Calculated properties

- Sc5Ru3 [P63/mcm]: DFT-r2SCAN volume 18.8 A^3/atom